First-principles data

Task: estimate the HSE06 result for Mo7Ru [Im-3m].
Answer: volume 15.2 Å³ per atom

Task: estimate the LDA result for ScZr3Cu4 [I4/mmm] (50% unlike-species pairs, I4/mmm ordering) (remark: doubtful: it includes the strain energy of another functional's geometry).
Answer: energy relative to the P4/mmm order 7.114 meV/atom